Simulation summary

Task: estimate the DFT (r2SCAN) result for a single additional Na atom in Ti2AlC in P6_3/mmc (in an Al site, the original Al pushed off it) (remark: a structure wasn't relaxed in its final electronic state).
Answer: Na magnetic moment 0.11 μ_B, relaxation volume 19.1 Å^3, minimum Na-Ti distance 2.90 angstrom and minimum Na-Al distance 3.06 angstrom

Q: What does DFT (r2SCAN) give for Na migration by the vacancy mechanism in Ti2AlN in P63/mmc (on Al's site, paired with a vacancy of Al)?
A: The magnetic moment of Na at the transition state is 0 μ_B, the relaxation volume at the saddle point is 10.3 Å^3, the d_min(Na-Ti) at the TS is 2.82 angstrom and the d_min(Na-Al) at the TS is 2.95 angstrom.